Simulation summary

Formula; Symmetry; Functional; Remark; Alloy formation enthalpy from the F-43m parent compounds CdTe and HgTe [meV/atom]
CdHgTe2; P-4m2; r2SCANh; doubtful: it includes the strain energy of another functional's geometry; 6.496